First-principles data

Mo-Sn-Bi compound Mo15Sn2Bi3 (P4/mmm) / r2SCAN+rVV10 / density 10.01 g/cm^3 / cohesive energy (E_coh) 5.20 eV atom⁻¹ / total DOS at the Fermi energy 0.515 per eV per atom
CaNb2O4 (Pnma) / r2SCAN / density 6.02 g/cm^3 / decomposition energy (negative if stable) 217 meV/atom / cohesive energy (E_coh) 6.47 eV atom⁻¹
FeGaCrO4 (iron gallium chromium oxide) (P4_122) / r2SCAN+U / density 5.50 g/cm^3 / decomposition energy (negative if stable) 3 meV/atom
double perovskite Cs2LiLuCl6 / r2SCAN+rVV10 / density 4.01 g/cm^3 / decomposition energy (negative if stable) -27 meV/atom / cohesive energy (E_coh) 4.08 eV atom⁻¹
NiAu2Tl3Bi3 (P-62m) / r2SCAN / density 12.41 g/cm^3 / decomposition energy (negative if stable) 53 meV/atom / cohesive energy (E_coh) 2.72 eV atom⁻¹ / total DOS at the Fermi energy 0.26 per eV per atom
Mo3SbSe5 (Cm) / r2SCAN+rVV10 / density 7.12 g/cm^3 / decomposition energy (negative if stable) 80 meV/atom / cohesive energy (E_coh) 4.37 eV atom⁻¹
LiHgAl3Si3O12 (P-1) / r2SCAN / density 3.61 g/cm^3 / cohesive energy (E_coh) 5.84 eV atom⁻¹
Ca7Cu8ZnO16 (P-4m2) / HSE06 / density 4.92 g/cm^3
HfPo2O6 (P4_2/mnm) / r2SCAN / density 8.79 g/cm^3 / decomposition energy (negative if stable) 82 meV/atom / cohesive energy (E_coh) 4.99 eV atom⁻¹
Ta8Nb8InSe7 (P4mm) / r2SCAN+rVV10 / density 10.63 g/cm^3 / decomposition energy (negative if stable) 18 meV/atom / cohesive energy (E_coh) 6.47 eV atom⁻¹ / total DOS at the Fermi energy 0.46 per eV per atom
Cu2Si (Immm) / r2SCAN / density 7.20 g/cm^3 / cohesive energy (E_coh) 4.12 eV atom⁻¹ / total DOS at the Fermi energy 0.256 per eV per atom
MgCoHfO4 (magnesium cobalt hafnium oxide) (P4_122) / r2SCAN+U / density 6.61 g/cm^3 / decomposition energy (negative if stable) 40 meV/atom